Calculations on Ga4As3SCl (space group Pmn21) (temperature: 300, bands: hse06, carriers: electrons, doping: 19) with AMSET (r²SCAN's bands fitted to HSE06's, with spin-orbit coupling) yield an AMSET-calculated electron mobility μe at 300 K of 451 cm2/V·s, an AMSET electron mobility along the second-best axis at 300 K of 487 cm2/V·s, a relative contribution of polar optical phonons to electron scattering in the pure crystal at 300 K of 95 %, an electron POP scattering rate at 300 K (undoped crystal) of 22.9 per ps, a μn from AMSET at 300 K and 10¹⁹ electrons/cm³ of 350 cm2/V·s and a σ (AMSET, ne = 10¹⁹ cm⁻³, T = 300 K) of 561 S/cm.

With AMSET (r²SCAN's bands fitted to HSE06's, with spin-orbit coupling), we obtain for BaMg₂Bi₂ (space group P3̄m1) (temperature: 300, bands: hse06, carriers: electrons, doping: 19) an AMSET-calculated electron mobility μe at 300 K of 1123 cm2/V·s, an AMSET electron mobility along the second-best axis at 300 K of 1138 cm2/V·s, a relative contribution of polar optical phonons to electron scattering in the pure crystal at 300 K of 99 %, an electron POP scattering rate at 300 K (undoped crystal) of 18.3 per ps, a μn from AMSET at 300 K and 10¹⁹ electrons/cm³ of 873 cm2/V·s and a σ (AMSET, ne = 10¹⁹ cm⁻³, T = 300 K) of 1399 S/cm.

With AMSET (r²SCAN's bands fitted to HSE06's, with spin-orbit coupling), we obtain for ZrSe₂ (space group P3̄m1) an AMSET-calculated electron mobility μe at 300 K of 46 cm2/V·s, an n-type PF_max at 300 K calculated with AMSET of 35.8 μW/(cm K²), an AMSET-predicted Seebeck coefficient α at 300 K for 10¹⁹ cm⁻³ electron doping of -315 μV K⁻¹, a σ (AMSET, ne = 10¹⁹ cm⁻³, T = 300 K) of 113 S/cm, a maximum n-type thermoelectric figure of merit at 300 K for an assumed κL of 0.60 and an AMSET electron mobility along the second-best axis at 300 K of 57 cm2/V·s.

Calculations on InAlTeO₆ (space group P312) (temperature: 300, carriers: electrons, doping: 19) with AMSET in r²SCAN with spin-orbit coupling yield an AMSET-calculated electron mobility μe at 300 K of 139 cm2/V·s, an AMSET-predicted Seebeck coefficient α at 300 K for 10¹⁹ cm⁻³ electron doping of -129 μV K⁻¹ and an n-type PF_max at 300 K calculated with AMSET of 3.3 μW/(cm K²).